Ga2AlN3 (space group P3m1, No. 156), V_N^× center (site 5 of 6), 36-atom simulation cell, with respect to the elemental phases; DFT (PBE); formation enthalpy 3.58 eV
3R-InSe, Ga_In center (site 1 of 2), site fraction 1/14; DFT-LDA (remark: doubtful: it includes the strain energy of another functional's geometry); substitution energy -0.04 eV
Cr3Fe4 (space group C2/m), (100) surface, 12.4 Å film; DFT (PBEsol) (remark: doubtful); WF 3.81 eV
MgCdZn3Se5 (space group R3m, No. 160), N_Se center (site 4 of 5), doped with 20% nitrogen; DFT (PBE); lattice parameter c 50.19 Å; mean dopant-site bond length (CN = 4) 2.392 Å; relative change in volume per atom -6.639 %
MnP-type IrSi, (100) face, 11.1 Å thick layer; DFT (PBE); γ_surf 2.50 J m⁻²
NaScZn4N4 (space group P2/m, No. 10); DFT (PBEsol); minimum distance between any two atoms 1.960 Å
WSiC2 (space group R3m, No. 160), (11-20) face, 7.7 Å thick layer; rev-vdW-DF2; N(E) within ~0.2 eV of E_F 0.403 states/eV per atom
Y3ScGaInN6 (space group Cm, No. 8); MACE-MPA-0 (machine-learned potential); incompressibility 121 GPa
LaScTe (space group P4/nmm), (100) surface, 4.4 Å film; DFT (r2SCAN); WF 3.16 eV
B2CTe (space group P3m1, No. 156), atomically thin sheet, 1 ML; MS2; N(E) within ~0.2 eV of E_F 0.249 states/eV per atom
4H-SiC, (10-10) face, hydrogen-terminated film, 8.0 Å thick; hybrid DFT (HSE06); theoretical electronic band gap 3.77 eV; vs observed: bulk SiC (4H, P63mc): band gap 3.26 eV (300 K)
NaLiTaNbO6 (space group R3, No. 146); DFT (PBEsol); electron effective mass m* 1.20 mₑ